{"formula": "aqueous cleavage of the Si-O bond of Si(OCH3)2(CH=CH2)-OCH3 by acid hydrolysis with H3O⁺", "case": "3 extra explicit H2O, [etchant] = 1 M, associative pathway", "xc": "ωB97M-V/SMD//B3LYP-D4", "remark": "this method missed its lab check; probably too high, as the hydronium must stay beside the bond", "gas-phase electronic energy component of the Gibbs free energy of activation at 25 °C [kJ/mol]": -48.6, "solvation part of ΔG_act (continuum model, T = 25 °C) [kJ/mol]": 57.2, "contribution of the zero-point energy change to the free energy of activation at 25 °C [kJ/mol]": 10.2, "finite-temperature enthalpy correction to the Gibbs free energy barrier (without ZPVE) at 25 °C [kJ/mol]": -2.9, "entropic barrier −TΔS‡ at 25 °C [kJ/mol]": 61.0}
{"formula": "half-cell reaction [MoO₂(OH)(H₂O)₃]⁺ + H⁺ + e⁻ → [MoO(OH)₂(H₂O)₃]⁺ in water", "xc": "LC-ωPBE-D3(BJ)/SMD//B3LYP-D4 with no outer waters", "remark": "the same calculation in ωB97M-V/SMD missed its lab check; the method's mean absolute error on like measurements is 0.44 V", "standard half-cell reduction potential versus SHE [V]": 0.47}
{"formula": "aqueous cleavage of the Si-N bond of Si(OPO(OH)2)(OH)2-NHSiH3 (a cluster model of nitride in phosphoric acid) by water (helped by H3PO4)", "case": "3 extra explicit H2O, [etchant] = 1 M, associative pathway", "xc": "LC-ωPBE-D3(BJ)/SMD//B3LYP-D4", "remark": "this method missed its lab check; in ωB97M-V/SMD it lies below a neighboring minimum, so is no barrier from that side", "Gibbs free energy of the second transition state (H transfer) relative to the separated reactants at 25 °C [kJ/mol]": -13.6}
{"formula": "the gas-phase oxidative addition Ir(EtCp) + CH3OH → IrH(CH3O)(EtCp)", "xc": "ωB97M-V//ωB97X-D3(BJ)", "remark": "this method missed its lab check on transition metals' reaction enthalpies; strong spin-orbit coupling is left out", "ΔH_rxn at 298 K [kJ/mol]": -270.2, "ΔrG(100 °C, 1 bar) [kJ/mol]": -199.9, "ΔrG(200 °C, 1 bar) [kJ/mol]": -180.3, "ΔrG(300 °C, 1 bar) [kJ/mol]": -160.7, "ΔrG(400 °C, 1 bar) [kJ/mol]": -141.2}
{"formula": "2L InSe in the parallel AbbA BccB structure", "case": "biaxially strained by -1%, stacking written from the bottom layer up, anion sites capitalized", "xc": "rev-vdW-DF2 with spin-orbit coupling", "remark": "not checked against measurements", "highest valence-band energy minus the top-side vacuum energy, at 0.19 of the way from the Γ point to the K point [eV]": -5.865, "layer-resolved VBM weight (layer 1, numbered bottom to top) [%]": 50, "layer-resolved VBM weight (layer 2, numbered bottom to top) [%]": 50, "E_CBM at Γ w.r.t. the vacuum above the top surface [eV]": -4.780, "layer-projected weight of the conduction band minimum (CBM) on layer 1 from the bottom [%]": 49, "layer-projected weight of the conduction band minimum (CBM) on layer 2 from the bottom [%]": 51}
{"formula": "rutile MgF2", "sg": "P42/mnm", "case": "P on Mg's site", "xc": "r2SCAN with HSE06 band edges", "max. stable charge state q [e]": 3, "lowest stable charge state [e]": -3}
{"formula": "bare Mo(110) slab", "case": "surface Mo atom (bonded to 10 Mo, and to Cl and Si of the adsorbate; 0.1 Å above the adsorbate-free surface's top heavy atom) beside the adsorbed product of the step SiH2Cl* → SiH2* + Cl* (earlier: SiH2Cl2 dissociates at its bond to Cl), coverage = 0.89/nm2", "xc": "r2SCAN+rVV10", "remark": "the product may have lower forms", "shortest Mo-Mo bond distance [Å]": 2.64, "longest Mo–Mo bond length [Å]": 3.22, "r(Mo_surf–Cl_ads) [Å]": 2.51, "r(Mo_surf–Si_ads) [Å]": 2.91}
{"formula": "six-coordinate site of α-AlF₃(01-12)", "case": "ligand transfer F* + HCl → Cl* + HF, which hands Cl to a top Al atom (originally bonded to 6 F), 1.92 nm² slab cell", "xc": "ωB97M-V//r2SCAN+rVV10", "remark": "r2SCAN+rVV10 missed its lab check on barriers; a higher saddle may lie on the way; a lower path may exist; the barrier may be largely the molecule's release from another site; the saddle may be that of another motion", "E(TS) − E(adsorbed state) [eV]": 1.27, "TS energy relative to separated reactants [eV]": 0.31, "transition-state energy relative to the adsorbed products [eV]": 1.32, "effective activation energy Ea,eff (largest uphill climb from any state to a later one, desorption included) [eV]": 1.32}
{"formula": "H/Si(100)-(2×1) (1 H on each dimer atom)", "case": "ordered monolayer of the alkyne C20H38 (Si-H* + R-C≡CH → Si-CH=CHR*, R = octadecyl), grafting density 3.38 molecules/nm², 2 per simulation cell", "xc": "rev-vdW-DF2", "remark": "this kind of calculation missed its lab check", "height of the monolayer's topmost atom above that of the uncoated surface, excluding hydrogen atoms [Å]": 15.1}
{"formula": "bare Cu(111)", "case": "C atom (in C6H15InN; bonded to 3 H and In) of reacted (3-dimethylaminopropyl)dimethylindium (split into C6H15InN (on Cu) and CH3 (on Cu)), coverage 1.14 per nm²", "xc": "RPBE ΔSCF on r2SCAN+rVV10 geometries", "remark": "not checked against measurements; other products may be lower", "core-level C 1s binding-energy shift (relative to C bonded to 3 H and In in gaseous InMe2(dmp), after adding the adsorbate-free surface's work function) [eV]": -0.65}
{"formula": "polar orthorhombic zirconium dioxide", "case": "zirconium-site gadolinium, best-case growth conditions for incorporation, μ_Gd = -7.95 eV and μ_Zr = -8.99 eV with the elemental standard states as zero", "xc": "r2SCAN with HSE06 band edges", "remark": "the guest's 4f shell is frozen; not checked against measurements", "formation energy in the +1 charge state with the Fermi level at the valence band maximum [eV]": 1.35, "formation energy in the -1 charge state with the Fermi level at the valence band maximum [eV]": 2.69, "defect formation energy at mid-gap [eV]": -0.06}
{"formula": "β-phase Si₃N₄(0001) (areal densities: OH 6.0 nm⁻², NH 6.0 nm⁻²)", "case": "ordered monolayer of the silanetriol C18H40O3Si (O-H* + R-Si(OH)3 → O-Si(OH)2R* + H2O, R = octadecyl), grafting density 2 molecules/nm², 1 per simulation cell", "xc": "BEEF-vdW on rev-vdW-DF2 geometries", "remark": "this kind of calculation missed its lab check; such changes were mostly too negative; the silanes aren't cross-linked", "ΔWF upon coating (vacuum-level offset, band bending not included) [eV]": -1.39}
{"formula": "entrance-channel complex of the gas-phase RhCl(PF₃)₂ + CH₃ → Rh(PF₃)₂ + CH₃Cl abstraction", "case": "multiplicity: doublet", "xc": "ωB97M-V//ωB97X-D3(BJ)", "remark": "not checked against measurements", "H_rel (298 K, separated reactants as zero) [kJ/mol]": -117.6}
{"formula": "the gas-phase dissociative electron attachment e⁻ + ZnCpEt → ZnEt + Cp⁻", "xc": "PBE0-D3(BJ)//ωB97X-D3(BJ)", "remark": "not checked against measurements", "0 K thermochemical limit for the reaction [eV]": 1.20}
{"formula": "one W atom on free-standing monolayer 1H-WS2 with two neighbouring empty S columns", "case": "where it lands", "xc": "r2SCAN+rVV10", "remark": "this method missed its lab check", "perpendicular distance from the mid-plane of the sheet [Å]": 1.46}
{"formula": "gas-phase silyl group transfer between CuCl and Si₂H₆ producing Cu(SiH₃) and SiH₃Cl", "xc": "ωB97X-D3(BJ)", "entropy of activation at 298 K and 1 bar (singlet pathway, from separated reactants) [J/(mol K)]": -139.6, "zero-point energy of the singlet transition state relative to the separated reactants [kJ/mol]": 5.0}
{"formula": "Ru(0001) (clean surface)", "case": "reaction HfCp(NMe2)3 → C11H22HfN3* + H* (by C-H scission; HfCp(NMe2)3 = (cyclopentadienyl)tris(dimethylamido)hafnium) at a full inhibitor layer of 1-hexyne (bound by BuCCH → C6H9* + ½ H2; 6.3 per nm²), at a gas pressure of 10 Pa, in a 1.57 nm² simulation cell", "xc": "transition-state theory on rev-vdW-DF2//r2SCAN+rVV10", "remark": "not checked against measurements; from a constrained structure, not a true saddle; the final products' energy is unknown; with estimated vibrations", "log₁₀ of the net reaction rate per surface site (s⁻¹) at 150 °C, side reactions ignored": -105.7, "log₁₀ of the net reaction rate per surface site (s⁻¹) at 250 °C, side reactions ignored": -86.8, "log₁₀ of the net reaction rate per surface site (s⁻¹) at 350 °C, side reactions ignored": -74.0}
{"formula": "anatase TiO2 with 1 Al for Ti and 1 P for Ti in 8 formula units", "case": "lowest arrangement found, stress-free, space group P1, the ideal anatase cell's axes a ≤ b", "xc": "r2SCAN+rVV10", "remark": "not checked against measurements", "lattice parameter a [Å]": 3.644, "b-axis length [Å]": 3.852, "c [Å]": 9.594, "V per formula unit [Å3]": 33.66, "max. cell-angle deviation from 90° [°]": 1.2}
{"formula": "the (21-32) twin boundary in AlB2-type TiB2", "xc": "RPBE", "remark": "not checked against measurements", "W_sep [J/m2]": 3.46}
{"formula": "formation of neutral [Cu(HO₂)(OH)(H₂O)₃] and H⁺ from the [Cu(HO₂)(H₂O)₄]⁺ cation in water", "case": "ligand, in any protonation state: peroxide", "xc": "r2SCAN-D4/SMD//B3LYP-D4 with no outer waters and a literature proton hydration energy", "remark": "the same calculation in ωB97M-V/SMD missed its lab check; the method's mean absolute error on like measurements is 4.0 log units", "acidity constant pK_a at 25 °C": 8.5}
{"formula": "quartz (silica)", "sg": "P3₂21", "case": "hydrogen at an interstitial site, charge +1, atom: O with 1 H at 1.00 Å and 2 Si at 1.75 to 1.76 Å, 1.0 Å from the defect", "xc": "PBEsol ΔSCF on r2SCAN geometries", "remark": "such values missed their lab check", "binding-energy shift of the O 1s photoemission peak from its position in the defect-free material [eV]": 3.65}
{"formula": "aqueous cleavage of the Ti-N bond of Ti(OOH)(OH)2-NHTi(OH)3 (a cluster model of titanium nitride in peroxide) by acid hydrolysis with H3O⁺", "case": "microsolvated by 3 additional H2O, c(etchant) = 1 mol/L, bond hydrolysis", "xc": "LC-ωPBE-D3(BJ)/SMD//B3LYP-D4", "remark": "this method missed its lab check; includes the metal's uptake of water; the metal may hold too few waters; forms with a further bridge, which can be much lower, were left out", "ΔG(separated reactants → reactant complex) at 25 °C [kJ/mol]": -7.6, "free energy barrier to Ti–N bond breaking measured from the isolated reactants at 25 °C [kJ/mol]": 30.3, "Gibbs free energy of the product complex relative to the separated reactants at 25 °C [kJ/mol]": -68.9}
{"formula": "gaseous AlBr3", "xc": "rev-vdW-DF2//r2SCAN+rVV10", "remark": "only r2SCAN+rVV10 has a lab check's verdict", "dimerization energy per dimer, negative if bound [eV]": -1.13}
{"formula": "isolated neutral I–Xe atom pair", "case": "zero of energy at infinitely separated atoms, lowest electronic state obtained", "xc": "scalar-relativistic ωB97M-V", "remark": "not checked against measurements", "interatomic potential at 0.35 Å [eV]": 10206.3, "interatomic potential at 0.4 Å [eV]": 7148.7, "interatomic potential at 0.45 Å [eV]": 5133.0, "interatomic potential at 0.5 Å [eV]": 3785.9, "interatomic potential at 0.6 Å [eV]": 2108.8, "interatomic potential at 0.7 Å [eV]": 1272.2}
{"formula": "gas-phase reaction Si(CH3)3(OC(CH3)(CHC(CH3)(O))) → Hacac + Si(CH2)(CH3)2", "case": "Hacac: acetylacetone (enol)", "xc": "r2SCAN-D4//PBE0-D3(BJ)", "remark": "not checked against measurements", "enthalpy of reaction at 298 K [kJ/mol]": 261.7}
{"formula": "gas-phase silyl group transfer between Nb(CH₃)₃Cl₂ and SiH₄ producing Nb(SiH₃)(CH₃)₂Cl₂ and CH₄", "xc": "ωB97X-D3(BJ)", "Nb–C bond distance (reacting bond, first reactant) [Å]": 2.13, "first-reactant Mayer bond order for the Nb–C bond that undergoes reaction": 1.13, "atomic charge of Nb in the first reactant from Hirshfeld population analysis [e]": 0.79, "H–Si bond length (reacting bond, second reactant) [Å]": 1.48, "Mayer bond order (MBO) of the reactive H–Si bond in the second reactant": 0.96}
{"formula": "aqueous-phase oxidation of Si(SiH₃)₂F-SiH₃ (a model cluster for silicon) by HO₂⁻ at the Si-Si bond", "case": "1 M etchant, +3 explicit H2O, multi-step oxidation", "xc": "ωB97M-V/SMD//B3LYP-D4", "remark": "this method missed its lab check", "Gibbs energy of the fourth transition state relative to the separated reactants (Si-O forms, Si-Si breaks, O-O breaks and H transfer, 25 °C) [kJ/mol]": -2.8, "Gibbs free energy of the product complex relative to the separated reactants at 25 °C [kJ/mol]": -541.8}
{"formula": "tantalum (Ta)", "sg": "Im-3m", "case": "interstitial oxygen (Oᵢ) diffusion", "xc": "r2SCAN + harmonic transition-state theory", "remark": "this method missed its lab check on diffusivities", "common logarithm of the diffusion constant in m² s⁻¹ at 100 °C": -21.0, "common logarithm of the diffusion constant in m² s⁻¹ at 400 °C": -14.7, "common logarithm of the diffusion constant in m² s⁻¹ at 800 °C": -11.7, "apparent activation energy of the diffusion coefficient at 400 °C [eV]": 1.05, "log10 D0 (D0 in m²/s, T = 400 °C)": -6.8}
{"formula": "gaseous GaCl(NMe3)", "case": "name: chloro(trimethylamine)gallium", "xc": "ωB97M-V//ωB97X-D3(BJ)", "remark": "not checked against measurements", "ionisation energy (vertical) [eV]": 8.35, "adiabatic IP [eV]": 7.72}
{"formula": "5L MoSe₂ (AbA/CaC/AbA/CaC/AbA stacking)", "case": "anion positions in capital letters, lowest atomic plane first", "xc": "HSE06-D3(BJ) on r2SCAN+rVV10 geometries", "remark": "not checked against measurements", "change in electrostatic potential from the bottom vacuum to the top vacuum [mV]": 0.0, "out-of-plane 2D polarization (positive upward) [pC/m]": 0.000}
{"formula": "[WO₂F(OH)(H₂O)₂] dissolved in water", "case": "distorted octahedral singlet complex", "xc": "ωB97M-V/SMD//B3LYP-D4 with no outer waters", "Wiberg index W_W–F": 0.58, "lowest W–oxo Wiberg bond index": 1.66, "maximum tungsten–oxo bond order (Wiberg)": 1.69, "W–hydroxido Wiberg BO": 0.80, "lowest W–OH2 Wiberg bond index": 0.20, "greatest W–Ow Wiberg index among the water ligands": 0.22}
{"formula": "a free-standing (101) film of 6 cation layers cut from rutile (P42/mnm) TiO2", "case": "2×1 cell, with 2 NH3 taken up on each face per 50 Å² cell", "xc": "r2SCAN+rVV10", "remark": "not checked against measurements; sensitive to the arrangement of H; the k-mesh can miss a band edge", "mean electron affinity χ of the two faces, referenced to the bulk conduction band minimum [eV]": 2.42}